Within r2SCAN+rVV10, tricarbonyl(cycloheptatriene)molybdenum adsorbed on a full inhibitor layer of trimethoxy(propyl)silane (bound by Si(nPr)(OMe)3 → SiC5H13O2* + CH3O*; 1.7 per nm²) on clean TiN(100) (1.78 nm² supercell) is found to have a shortest O–Ti distance between the molecule and the surface (O in the molecule, Ti in the surface) of 2.15 Å, a precursor Mo height relative to the top of the undisturbed layer (highest heavy atom) of 0.2 Å and a total Bader charge of the adsorbed molecule of -1.14 e.